LiH in R-3m, Zn substituting for Li, under -2.4% of biaxial strain in the (111) plane, 1 in 16 by r²SCAN (remark: doubtful: it includes the strain energy of another functional's geometry) -> substitutional energy 3.1 eV
(11-20) GdInN2 surface in R-3m, 3.5 Å film by r²SCAN -> surface formation energy 1.5 J m-2
In3AlGaP5 in Cm by GGA-PBEsol -> volume per atom 23 Å3/atom
PdSeTe in C2/m by GGA-PBE -> shortest interatomic contact 2.569 Å